{"compound": "non-crystalline InGaZnO4", "system": "In atom (bonded to 6 O at 2.05 to 2.28 Å), defect-free, quenched sample 6", "method": "r²SCAN with semicore states", "remark": "such values missed their lab check, which had only other elements; a learned potential made the glass", "C_Q(¹¹⁵In) [MHz]": 219}